Q: What does r2SCAN+U+rVV10 give for monoclinic barium copper manganese chloride BaCu$_{2}$MnCl$_{8}$ in C2/m?
A: The calculated band gap E$_{g}$ is 0.42 eV.

Q: What does HSE06 give for monoclinic MgFeVMo$_{3}$O$_{14}$ in P2$_{1}$?
A: The calculated band gap E$_{g}$ is 3.71 eV.

Q: What does HSE06 give for monoclinic PbNi$_{3}$(P$_{2}$O$_{7}$)$_{2}$ in P2$_{1}$/c?
A: The calculated band gap E$_{g}$ is 5.43 eV.

Task: estimate the HSE06 result for orthorhombic barium titanium arsenide Ba$_{3}$TiAs$_{3}$ in Cmce.
Answer: calculated band gap E$_{g}$ 0.00 eV

Q: What does HSE06 give for trigonal strontium calcium cadmium bromide SrCaCdBr$_{6}$ in P-31c?
A: The calculated band gap E$_{g}$ is 4.69 eV.

Q: What does r2SCAN give for orthorhombic CsTlSbF$_{5}$ in Cmcm?
A: The calculated band gap E$_{g}$ is 4.59 eV.

Task: estimate the HSE06 result for monoclinic strontium lead tin bromide SrPb$_{2}$SnBr$_{8}$ in P2/m.
Answer: calculated band gap E$_{g}$ 2.99 eV

Task: estimate the HSE06 result for triclinic rubidium cobalt oxide Rb$_{4}$CoO$_{4}$ in P-1.
Answer: calculated band gap E$_{g}$ 3.29 eV

Task: estimate the HSE06 result for monoclinic bismuth iron titanium oxide Bi$_{2}$FeTiO$_{6}$ in C2/c.
Answer: calculated band gap E$_{g}$ 2.05 eV

Task: estimate the HSE06 result for cubic Fr$_{2}$SeBr$_{6}$ in Fm-3m.
Answer: calculated band gap E$_{g}$ 2.55 eV

Q: What does HSE06 give for Sr3CaN2I2 in Cm?
A: The calculated band gap E$_{g}$ is 2.97 eV.

Q: What does r2SCAN+rVV10 give for monoclinic ReBrCl$_{6}$ in C2/c?
A: The calculated band gap E$_{g}$ is 0.28 eV.